1. Cs6O2ICl in P-6m2, no. 187: PBE (remark: doubtful: the cell and its end members may not have kept one structure) mixing enthalpy with respect to P63/mmc Cs3OI and P63/mmc Cs3OCl 4.612 meV/atom